Σ9(114) GB in Cu (model 2) by r²SCAN (on a learned potential's structure, mesh ang: 45) -> boundary energy 0.77 J/m²
Σ27(552) CSL boundary in Mo (form II) by r²SCAN (on a learned potential's structure, mesh ang: 45) -> boundary energy 2.413 J/m²